crystal; symmetry; case; theory; remark; result
Ca2Cu3Ga; P63/mmc; Ca_Ga⁰ center, 36-atom simulation cell; HISS; -; electronic density of states near the Fermi level (within about 0.4 eV) 0.370 states/eV per atom
rock-salt hafnium nitride; -; Pt_Hf center, substitution level 1/16; HSE06; -; electronic density of states near the Fermi level (within about 0.4 eV) 0.240 states/eV per atom
CoCrAs2; Pmn21; (100) surface, 6.9 Å film; HSE06; -; "electronic density of states near the Fermi level (within about 0.4 eV) 0.318 states/eV per atom; spin polarisation in the vicinity of the Fermi level 5.82 %; highest spin moment of any atom 3.397 μ_B"
FeCo3Ni8; P-31m; -; r²SCAN; -; "electronic density of states near the Fermi level (within about 0.4 eV) 0.935 states/eV per atom; spin polarisation in the vicinity of the Fermi level -67.89 %; highest spin moment of any atom 3.102 μ_B"
Sn4Ge11Si; P3m1; -; LDA; -; electronic density of states near the Fermi level (within about 0.4 eV) 0.166 states/eV per atom
Cs2KVCl6; Fm-3m; Hf_V center, substitution level 1/4; vdW-DF-C09; doubtful: the average over energy may be far from the value at the Fermi level itself, and can even change the other way; electronic density of states near the Fermi level (within about 0.4 eV) 0.310 states/eV per atom
Sr5Cu3; Fmmm; V_Cu⁰ center (8-fold site), 32-atom simulation cell; PBEsol; doubtful: it relaxed to a cell whose proportions differ from the given one's by over 8%; electronic density of states near the Fermi level (within about 0.4 eV) 0.738 states/eV per atom
PtPdNi2Ge4; Pm; -; PBEsol; -; electronic density of states near the Fermi level (within about 0.4 eV) 0.305 states/eV per atom
CaPd6Bi; P4/mmm; Sc_Ca center, substitution level 1/4; HSE06; -; electronic density of states near the Fermi level (within about 0.4 eV) 0.260 states/eV per atom
Ti12InSn3; Pmmm; V_Ti⁰ center (site 1 of 5), 32-atom simulation cell; OFR2; -; electronic density of states near the Fermi level (within about 0.4 eV) 1.427 states/eV per atom
tin carbide (SnC); P2/m; -; revTPSS; -; electronic density of states near the Fermi level (within about 0.4 eV) 0.084 states/eV per atom
VNbCSn; P-3m1; Cr_V center, substitution level 1/8; r2SCAN+rVV10; doubtful; "electronic density of states near the Fermi level (within about 0.4 eV) 0.567 states/eV per atom; spin polarisation in the vicinity of the Fermi level 1.30 %; total magnetization of the cell 1.564 μ_B; highest spin moment of any atom 2.150 μ_B"
SrMg2AuGa; I4mm; Au_Ga⁰ center, 25-atom simulation cell; r2SCAN+D4; -; electronic density of states near the Fermi level (within about 0.4 eV) 0.505 states/eV per atom
NbTa4Mo; P-1; -; BLYP; -; electronic density of states near the Fermi level (within about 0.4 eV) 1.077 states/eV per atom
ScMo2Al2In2; Imm2; -; SCAN; -; electronic density of states near the Fermi level (within about 0.4 eV) 0.493 states/eV per atom
TiMo3S2Te6; P3m1; Bi_Te center (site 1 of 6), substitution level 1/24; LDA; -; electronic density of states near the Fermi level (within about 0.4 eV) 0.310 states/eV per atom